{"compound": "α-cristobalite SiO2(101) with 4.9 single silanols per nm²", "system": "reaction O-AlMe2* + H → O-AlMe(CH2)* + H2 (hydrogen abstraction by a radical; following O-H* + AlMe3 → O-AlMe2* + CH4; the grafted Al is bonded to one O and one OH of the surface), 1.63 nm² cell", "method": "ωB97M-V//r2SCAN+rVV10", "remark": "not checked against measurements", "adsorption energy before reaction (negative if bound) [eV]": 0.07, "reaction energy after desorption of the gaseous product, relative to the separated reactants [eV]": -0.11, "reaction energy excluding product desorption (separated reactants to adsorbed products) [eV]": -0.20, "energy cost of desorbing the gaseous product from the surface [eV]": 0.08}
{"compound": "Si(111) with a full layer of H, one on each top Si atom", "system": "etch step H(g) → H (on the site's own Si), with the surface's Si-Si (the named bond) parted, which frees SiH2(OH)2 (the first reaction of H• near the Si-Si back bond of (*Si)SiH(OH)2), in-plane supercell area: 1.15 nm2", "method": "r2SCAN+rVV10", "remark": "not checked against measurements", "adsorption energy before reaction (negative if bound) [eV]": -0.06}
{"compound": "H/Si(001)-(2×1)", "system": "reaction Si3H8(g) + H* → SiH3* + Si2H6(g) (exchange with a surface group; the molecule's Si atom gives one of its own H atoms to the leaving group, and takes the surface's) at a surface Ge atom next to Si, 2.36 nm² simulation cell", "method": "r2SCAN+rVV10", "remark": "not checked against measurements", "adsorption energy before reaction (negative if bound) [eV]": -0.41, "reaction energy after desorption of the gaseous product, relative to the separated reactants [eV]": -0.35, "reaction energy excluding product desorption (separated reactants to adsorbed products) [eV]": -0.66, "energy cost of desorbing the gaseous product from the surface [eV]": 0.31}